Calculated properties

GGA-PBE run on Cd2ZnSeSTe [Pmm2], 1 + 1 superlattice finished: directionally averaged hole effective mass (harmonic mean) = 0.166 m_e
GGA-PBE run on ScLiSeS [No. 187], (1+1) SL finished: directionally averaged hole effective mass (harmonic mean) = 0.652 m_e
rVV10 run on ordered Sn₀.₅Ge₀.₅Se₀.₅Te₀.₂₅S₀.₂₅ [No. 6], (2+2) SL finished: directionally averaged hole effective mass (harmonic mean) = 0.378 m_e
DFT-LDA run on ordered In₀.₇₅Ga₀.₂₅Te₀.₅S₀.₅ [No. 156] finished: directionally averaged hole effective mass (harmonic mean) = 0.250 m_e
GGA-PBE run on HCaOCl [No. 186] finished: directionally averaged hole effective mass (harmonic mean) = 1.410 m_e
r²SCAN run on AlN [No. 216] (remark: doubtful) finished: directionally averaged hole effective mass (harmonic mean) = 0.681 m_e
TPSS run on Cs2IBr [P4/mmm], 1 + 1 superlattice finished: directionally averaged hole effective mass (harmonic mean) = 0.787 m_e
GGA-PBE run on Sc2InN3 [P3m1] finished: directionally averaged hole effective mass (harmonic mean) = 0.659 m_e
GGA-PBE run on cinnabar-type HgTe finished: directionally averaged hole effective mass (harmonic mean) = 0.648 m_e [observed: HgTe (zinc blende, F-43m): hole mass = 0.42 m_e (single value)]
GGA-PBE run on Sn2SiGeC4 [P3m1], 1 + 1 superlattice finished: directionally averaged hole effective mass (harmonic mean) = 0.395 m_e
GFN1-xTB (tight binding) run on MoWS3Se [P3m1], 1 + 1 superlattice (remark: doubtful: it relaxed to a cell whose proportions differ from the given one's by over 8%) finished: directionally averaged hole effective mass (harmonic mean) = 0.776 m_e
r²SCAN run on ordered Ba₀.₅Sr₀.₅TiO₃ [No. 123], (2+2) SL (remark: doubtful) finished: directionally averaged hole effective mass (harmonic mean) = 1.266 m_e
DFT-LDA run on CdSnRb₂I₆ [No. 83] finished: directionally averaged hole effective mass (harmonic mean) = 0.322 m_e
vdW-DF-cx run on ordered Zr₀.₅Ti₀.₅Cl₄ [No. 2], (2+2) SL (remark: doubtful) finished: directionally averaged hole effective mass (harmonic mean) = 1.721 m_e
DFT-LDA run on Ga2Al2AsP2Sb [Pm] (remark: doubtful: the gap is so narrow that the bands may be inverted) finished: directionally averaged hole effective mass (harmonic mean) = 0.175 m_e
MS2 run on Mg₂PbHgSe₄ [No. 156], (1+1) SL finished: directionally averaged hole effective mass (harmonic mean) = 0.304 m_e
r²SCAN run on Na2TaNbO6 [Pmm2], 1 + 1 superlattice (remark: doubtful) finished: directionally averaged hole effective mass (harmonic mean) = 1.589 m_e
GGA-PBEsol run on RbNaLi2Se4 [P-6m2], 3 + 3 superlattice (remark: doubtful) finished: directionally averaged hole effective mass (harmonic mean) = 1.018 m_e
r2SCAN+rVV10 run on Ge4SSeTe2 [Pm] finished: directionally averaged hole effective mass (harmonic mean) = 0.212 m_e
PBE+D3 run on ordered AlP₀.₅As₀.₅ [No. 115] finished: directionally averaged hole effective mass (harmonic mean) = 0.290 m_e
GGA-PBE run on ordered ZnTe₀.₂₅Se₀.₂₅S₀.₅ [No. 115], (3+3) SL (remark: doubtful) finished: directionally averaged hole effective mass (harmonic mean) = 0.339 m_e
GGA-PBEsol run on Y₂LuLaO₆ [No. 156], (1+1) SL finished: directionally averaged hole effective mass (harmonic mean) = 1.226 m_e
GGA-PBEsol run on Au₂AgNaO₂ [No. 67], (1+1) SL (remark: doubtful) finished: directionally averaged hole effective mass (harmonic mean) = 0.660 m_e
GLLB-SC run on CuAu-ordered GaAlAs2 [P-4m2] finished: directionally averaged hole effective mass (harmonic mean) = 0.201 m_e
GGA-PBEsol run on SnGeSi2O8 [Pm], 1 + 1 superlattice finished: directionally averaged hole effective mass (harmonic mean) = 1.401 m_e
GGA-PBEsol run on ordered Hf₀.₅Zr₀.₅O₂ [No. 51], (2+2) SL (remark: doubtful) finished: directionally averaged hole effective mass (harmonic mean) = 2.165 m_e
rSCAN run on HfZrGeSiO8 [P2], 2 + 2 superlattice finished: directionally averaged hole effective mass (harmonic mean) = 1.545 m_e
DFT-LDA run on BaPBr [No. 9] (remark: doubtful: the gap is so narrow that the bands may be inverted) finished: directionally averaged hole effective mass (harmonic mean) = 1.036 m_e
GGA-PBE run on TaYO₄ [No. 4] finished: directionally averaged hole effective mass (harmonic mean) = 1.882 m_e
GGA-PBE run on BiNa₂SbS₃Te [No. 8], (1+1) SL finished: directionally averaged hole effective mass (harmonic mean) = 0.657 m_e
RPBE run on ordered Ge₀.₅Sn₀.₂₅Si₀.₂₅O₂ [No. 1], (1+1) SL finished: directionally averaged hole effective mass (harmonic mean) = 3.734 m_e
DFT-LDA run on CdPb₃Te₂Se₂ [No. 8], (1+1) SL finished: directionally averaged hole effective mass (harmonic mean) = 0.136 m_e